Calculations on a C atom (in C12H29N3Ta; bonded to 3 H and C; one of 7 alike) of the adsorbed product of the step O-H* + Ta(NtBu)(NEt2)3 → O-Ta(NtBu)(NEt2)2* + HNEt2 on hydroxylated monoclinic HfO2 (001) facet with 7.6 μ-OH groups per nm² (coverage 0.95 per nm²) with HSE06 ΔSCF on r²SCAN+rVV10 geometries (remark: its lab check passed, but had no case like this; the product may have lower forms) yield an EB(C 1s) (adsorbate-free surface E_vac = 0, calibrated to one experimental line) of 289.57 eV.
Calculations on a C atom (in C3H9Si; bonded to 3 H and Si, and to Cu of the surface) of reacted SiMe3Cl (split into C3H9Si (on Cu and O) and Cl (on Cu)) on clean (111) surface of Cu2O (coverage 0.81 per nm²) with r²SCAN ΔSCF on r²SCAN+rVV10 geometries (remark: its lab check passed, but had no case like this; another termination may be more stable; the surface is metastable, as it has a lower form; includes a rearrangement of the slab; other products may be lower) yield an EB(C 1s) (adsorbate-free surface E_vac = 0, calibrated to one experimental line) of 289.70 eV.